First-principles data

At the HSE06 + spin-orbit coupling level, holes in AgAlSeS in Cc shows a 300 K Seebeck coefficient when doped to 1e+18 carriers per cubic centimeter of 614 μV/K, a 300 K Seebeck coefficient when doped to 1e+19 carriers per cubic centimeter of 419 μV/K, a 300 K Seebeck coefficient when doped to 1e+20 carriers per cubic centimeter of 249 μV/K and a 300 K Seebeck coefficient when doped to 1e+21 carriers per cubic centimeter of 121 μV/K.